Simulation summary

PET-MAD-S 1.6 (machine-learned potential) gives Ti2TaGe6 (No. 21) a heat of formation of -0.33 eV per atom.